Simulation summary

LAK on r²SCAN geometries predicts that an O atom (neighbours In at 2.05 Å (which has 4 O), In at 2.07 Å (6 O), In at 2.10 Å (5 O); 2.6 Å from the defect) at an O vacancy (charge 0; the missing O was bonded to 1 In, 1 Ga and 1 Zn; nearest metals Ga at 1.5 Å, Zn at 1.6 Å, In at 2.1 Å, In at 3.2 Å and In at 3.4 Å) in amorphous multicomponent oxide with In, Ga and Zn cations in a mole ratio of 4:2:3 (remark: such values missed their lab check; a learned potential made the glass) has a NQCC C_Q for ¹⁷O of 4.25 MHz and an electric-field-gradient (EFG) asymmetry η of 0.13.
r²SCAN with semicore states gives a Zn atom (bonded to 4 O at 1.89 to 2.12 Å) in a-InGaZnO4 cooled at a rate of 270 × 10¹² K/s (quenched structure 4, no defects) (remark: such values missed their lab check; a learned potential made the glass) an electric quadrupole interaction constant C_Q(⁶⁷Zn) of 27.6 MHz.
HSE06 on r²SCAN geometries gives an O atom (bonded to 1 Ga and 2 Zn; 3.32 Å from the defect) at an O vacancy holding one H (charge -1; as H on metal; the missing O was bonded to 4 Zn; nearest metals Zn at 1.6 Å, Zn at 1.8 Å, Zn at 1.9 Å, Zn at 2.1 Å and Zn at 2.9 Å) in amorphous Ga-Zn-O with Ga:Zn = 1:2 (remark: such values missed their lab check; a learned potential made the glass; it may ionize in a larger cell; metals trap two of the electrons, and in HSE06 such forms are almost never as stable as charge +1) a NQCC C_Q for ¹⁷O of 5.63 MHz.
transition-state theory on rev-vdW-DF2//r²SCAN+rVV10 gives the reaction O-H* + SiCl4 → O-SiCl3* + HCl on amorphous Al2O3 with 7.2×10¹⁴ OH/cm² (supercell area 1.11 nm², p_gas = 10 Pa) (remark: this method missed its lab check on sticking probabilities; a higher saddle may lie on the way; includes a surface proton's move; one patch of a glass that a learned potential made; other bonds change too; the slab has a lower form) a log10 of the site-normalized net reaction rate in s⁻¹ at 150 °C, with competing channels neglected of 4.1, a log10 of the site-normalized net reaction rate in s⁻¹ at 250 °C, with competing channels neglected of 3.6, a log10 of the site-normalized net reaction rate in s⁻¹ at 350 °C, with competing channels neglected of 3.0 and a log10 of the site-normalized net reaction rate in s⁻¹ at 450 °C, with competing channels neglected of 2.6.
LAK on r²SCAN geometries predicts that an O atom (bonded to 3 In at 2.09 to 2.10 Å) in amorphous In-Ga-Zn oxide (In:Ga:Zn = 3:1:1) (defect-free, quenched sample 3) (remark: such values missed their lab check; a learned potential made the glass) has a NQCC C_Q for ¹⁷O of 5.01 MHz.
r²SCAN+rVV10 predicts that the reaction MoCl5 → MoCl4* + Cl* at a full inhibitor layer of butylphosphonic acid (bound by BuPO3H2 → PC4H10O3* + H*; 3.8 per nm²), less one molecule per cell, on clean C54-TiSi2(001) (in-plane cell area 1.57 nm²) (remark: an unconfirmed saddle; other bonds change too; the slab has a lower form) has a transition-state Bader charge of the reacting Mo atom of 1.22 e and a transition-state Bader charge of the reacting Cl atom of -0.73 e.
r²SCAN on r²SCAN+rVV10 geometries gives a vacancy of O at the 180° domain wall on (010) in polar orthorhombic (Pca21) Hf0.5Zr0.5O2 (with the tetragonal pattern reversed and the polar layers in register, which is locally Pbca, cations ordered in planes that alternate along c, charge +2, defect at (0.25, 0.25, 0.25) of the non-polar parent's cell, 4-fold O site, one defect per 53 Å² of wall, wall moving with oxygen crossing the cation plane) (remark: not checked against measurements; uncorrected for its images' field, which can attract the wall) a migration barrier for the domain-wall step through the defect, easier direction of 1.267 eV, an energy barrier for the domain wall to step through the defect in the harder direction of 1.289 eV, a ΔE_barrier for the DW to pass the defect, overall, easier direction of 1.284 eV and a highest overall energy barrier for domain-wall motion past the defect in the harder direction of 1.354 eV.
r²SCAN-D4//ωB97X-D3(BJ) predicts that the electron-induced ion-pair dissociation of gaseous IrH(CO) into CO⁺ and IrH⁻ (remark: not checked against measurements) has a thermochemical reaction threshold ΔE(0 K) of 15.35 eV.